| Compound | Space group | Functional | Result | experiment |
|---|---|---|---|---|
| Cr2TeO6 | P42/mnm | r²SCAN+rVV10 | formation energy per atom -2.0 eV per atom | - |
| LuRe2B2C | I4/mmm | r²SCAN | mean atomic volume 13 A^3/atom | - |
| Sc2Sr3O5Cl2 | I4/mmm, tetragonal | HSE | calculated E_gap 5.8 eV | - |
| spinel magnesium chromite | - | r²SCAN+U | fully quasiharmonic direction-averaged coefficient of linear thermal expansion at 300 K (r²SCAN+U) 4.8 10⁻⁶/K; r2SCAN+U ratio −α_neg/α_pos of mode contributions to thermal expansion at 300 K 7 % | linear thermal expansion coefficient 7.2 10⁻⁶/K (spinel, listed for 800 °C) |
| GdLi2CsI6 | R-3, rhombohedral | GGA-PBE | maximum local magnetic moment 6.91 μ_B; magnetization 0.17 T; min(E_non-FM) − E_FM 0.0 meV per magnetic atom | - |
| gamma-CuTi-type AgZr | - | r²SCAN | ρ_calc 8.26 g/cm³; energy relative to the most stable decomposition products -27 meV atom⁻¹; E_coh per atom 4.40 eV per atom; DOS at E_F 0.55 per eV per atom | - |
| cesium manganese trichloride | R-3m, rhombohedral | r²SCAN+U+rVV10 | ρ_calc 3.55 g/cm³; energy relative to the most stable decomposition products -21 meV atom⁻¹ | density 3.48 g/cm³ (CsMnCl3 I (rhombohedral, 9-layer), immersion) |
| Ga2SrP2 | P63/mmc, hexagonal | r²SCAN | net magnetization 0.0 μB/atom | - |